Computed values

Within DFT-r2SCAN, SnP in P-3m1, no. 164 is found to have a root mean square Fermi velocity of 4.45 10⁵ m/s, an a-axis plasma energy ħω_p of 1.99 eV, a b-axis plasma frequency of 1.99 eV and an intraband plasma frequency for c-axis polarisation of 1.74 eV.
Sc3As2Se in Immm, no. 71 was studied in DFT-r2SCAN, where its root mean square Fermi velocity equals 6.40 10⁵ m/s, its a-axis plasma energy ħω_p equals 3.69 eV, its b-axis plasma frequency equals 4.28 eV and its intraband plasma frequency for c-axis polarisation equals 3.97 eV.
MnP-type NiSi in Pnma, no. 62 was studied in DFT-r2SCAN, where its root mean square Fermi velocity equals 7.44 10⁵ m/s, its a-axis plasma energy ħω_p equals 5.71 eV, its b-axis plasma frequency equals 5.49 eV and its intraband plasma frequency for c-axis polarisation equals 5.06 eV.
Within DFT-r2SCAN, Sc2HfTi6 in P6/mmm, no. 191 is found to have a root mean square Fermi velocity of 2.76 10⁵ m/s, an a-axis plasma energy ħω_p of 2.28 eV, a b-axis plasma frequency of 2.28 eV and an intraband plasma frequency for c-axis polarisation of 3.18 eV.
Within DFT-r2SCAN, Ba2TiNb4O9 in P4/mmm, no. 123 is found to have a root mean square Fermi velocity of 3.75 10⁵ m/s, an a-axis plasma energy ħω_p of 2.75 eV, a b-axis plasma frequency of 2.75 eV and an intraband plasma frequency for c-axis polarisation of 1.28 eV.
Within DFT-r2SCAN, Fe5AlSi4 in P4/mmm is found to have a root mean square Fermi velocity of 5.83 10⁵ m/s, an a-axis plasma energy ħω_p of 4.38 eV, a b-axis plasma frequency of 4.38 eV and an intraband plasma frequency for c-axis polarisation of 3.20 eV.
ordered CuGa0.5Al1.5 in P-4m2, no. 115 was studied in DFT-r2SCAN, where its root mean square Fermi velocity equals 12.06 10⁵ m/s, its a-axis plasma energy ħω_p equals 8.16 eV, its b-axis plasma frequency equals 8.16 eV and its intraband plasma frequency for c-axis polarisation equals 7.65 eV.
YMoN2 in Pnma, no. 62 was studied in DFT-r2SCAN, where its root mean square Fermi velocity equals 4.83 10⁵ m/s, its a-axis plasma energy ħω_p equals 1.65 eV, its b-axis plasma frequency equals 2.34 eV and its intraband plasma frequency for c-axis polarisation equals 1.71 eV.
Pt2Au4Zn in I4/mmm, no. 139 was studied in DFT-r2SCAN, where its root mean square Fermi velocity equals 10.87 10⁵ m/s, its a-axis plasma energy ħω_p equals 7.50 eV, its b-axis plasma frequency equals 7.50 eV and its intraband plasma frequency for c-axis polarisation equals 7.86 eV.
Within DFT-r2SCAN, Au4Be2Bi in Cmcm is found to have a root mean square Fermi velocity of 9.14 10⁵ m/s, an a-axis plasma energy ħω_p of 6.41 eV, a b-axis plasma frequency of 4.79 eV and an intraband plasma frequency for c-axis polarisation of 6.49 eV.
Ba2HfTaO6 in Fm-3m was studied in DFT-r2SCAN, where its root mean square Fermi velocity equals 5.69 10⁵ m/s.
CsRu2P2 in I4/mmm, no. 139 was studied in DFT-r2SCAN, where its root mean square Fermi velocity equals 4.45 10⁵ m/s, its a-axis plasma energy ħω_p equals 3.74 eV, its b-axis plasma frequency equals 3.74 eV, its intraband plasma frequency for c-axis polarisation equals 1.18 eV and its plasma frequency anisotropy ωp,mid/ωp,min equals 3.2.
ordered CuIn1.5Al0.5 in P4/nmm, no. 129 was studied in DFT-r2SCAN, where its root mean square Fermi velocity equals 11.39 10⁵ m/s, its a-axis plasma energy ħω_p equals 7.60 eV, its b-axis plasma frequency equals 7.60 eV and its intraband plasma frequency for c-axis polarisation equals 6.83 eV.
Within DFT-r2SCAN, AlB2-type ZrB2 is found to have a root mean square Fermi velocity of 9.55 10⁵ m/s, an a-axis plasma energy ħω_p of 4.61 eV, a b-axis plasma frequency of 4.61 eV and an intraband plasma frequency for c-axis polarisation of 4.44 eV.
ScHf2TaC4 in R-3m was studied in DFT-r2SCAN, where its root mean square Fermi velocity equals 6.13 10⁵ m/s, its a-axis plasma energy ħω_p equals 3.62 eV, its b-axis plasma frequency equals 3.62 eV and its intraband plasma frequency for c-axis polarisation equals 3.24 eV.
Zr8S13Cl in R3, no. 146 was studied in DFT-r2SCAN, where its root mean square Fermi velocity equals 2.57 10⁵ m/s, its a-axis plasma energy ħω_p equals 1.59 eV, its b-axis plasma frequency equals 1.59 eV and its intraband plasma frequency for c-axis polarisation equals 1.91 eV.
Sn2SbAs2 in R-3m, no. 166 was studied in DFT-r2SCAN, where its root mean square Fermi velocity equals 11.79 10⁵ m/s, its a-axis plasma energy ħω_p equals 7.53 eV, its b-axis plasma frequency equals 7.53 eV and its intraband plasma frequency for c-axis polarisation equals 8.38 eV.
Au5Sb2 in R-3m, no. 166 was studied in DFT-r2SCAN, where its root mean square Fermi velocity equals 10.22 10⁵ m/s, its a-axis plasma energy ħω_p equals 7.31 eV, its b-axis plasma frequency equals 7.31 eV and its intraband plasma frequency for c-axis polarisation equals 6.10 eV.
ScWC2 in R-3m, no. 166 was studied in DFT-r2SCAN, where its root mean square Fermi velocity equals 5.35 10⁵ m/s, its a-axis plasma energy ħω_p equals 5.34 eV, its b-axis plasma frequency equals 5.34 eV and its intraband plasma frequency for c-axis polarisation equals 4.98 eV.
Within DFT-r2SCAN, Y2ScS3 in P63/mmc is found to have a root mean square Fermi velocity of 4.90 10⁵ m/s, an a-axis plasma energy ħω_p of 3.86 eV, a b-axis plasma frequency of 3.86 eV and an intraband plasma frequency for c-axis polarisation of 4.42 eV.
Within DFT-r2SCAN, CsSr2LaNi8P8 in P4mm is found to have a root mean square Fermi velocity of 4.31 10⁵ m/s, an a-axis plasma energy ħω_p of 4.95 eV, a b-axis plasma frequency of 4.95 eV, an intraband plasma frequency for c-axis polarisation of 0.60 eV and a plasma frequency anisotropy ωp,mid/ωp,min of 8.2.
fluorite-type NiSi2 was studied in DFT-r2SCAN, where its root mean square Fermi velocity equals 7.34 10⁵ m/s, its a-axis plasma energy ħω_p equals 5.46 eV, its b-axis plasma frequency equals 5.46 eV and its intraband plasma frequency for c-axis polarisation equals 5.46 eV.
Within DFT-r2SCAN, Pt5Si3 in C2/m, no. 12 is found to have a root mean square Fermi velocity of 6.36 10⁵ m/s, an a-axis plasma energy ħω_p of 3.89 eV, a b-axis plasma frequency of 3.78 eV and an intraband plasma frequency for c-axis polarisation of 4.05 eV.
NaBa3Hf2Nb2O12 in P-4m2, no. 115 was studied in DFT-r2SCAN, where its root mean square Fermi velocity equals 4.08 10⁵ m/s, its a-axis plasma energy ħω_p equals 2.51 eV, its b-axis plasma frequency equals 2.51 eV and its intraband plasma frequency for c-axis polarisation equals 2.48 eV.